Computed values

α-Al2O3 in #167, Zr–C defect pair (Zr(Al)–C(O)), energetically preferred configuration in each charge state by HSE (remark: not checked against measurements) => E_f(strained) − E_f(unstrained) for q = -1 at E_F = E_VBM, hydrostatic ΔV/V_0 = -1.5% 428 meV, E_f(strained) − E_f(unstrained) for q = -1 at E_F = E_VBM, hydrostatic ΔV/V_0 = +1.5% -419 meV, formation enthalpy change of the defect in charge state -1 with -2% equibiaxial strain in the (001) plane, Fermi energy at the valence-band edge 956 meV, formation enthalpy change of the defect in charge state -1 with +2% equibiaxial strain in the (001) plane, Fermi energy at the valence-band edge -1121 meV, change in defect formation energy at -1% strain under uniaxial stress along [100] for charge state -1, most favorable orientation, Fermi level at the VBM 153 meV, change in defect formation energy at +1% strain under uniaxial stress along [100] for charge state -1, most favorable orientation, Fermi level at the VBM -210 meV